Simulation summary

Task: estimate the r²SCAN result for CoSnSi$_2$ (P-3m1, #164).
Answer: ρ 5.99 g/cm3, energy relative to competing phases 80 meV atom⁻¹, cohesive energy 4.55 eV/atom and N(E$_F$) 0.39 per eV per atom